Simulation summary

r2SCAN gives a Pb-on-Sn substitution in RaB2SnO6 (No. 148) (substitution level 1/7) a ΔE_sub of 2.92 eV.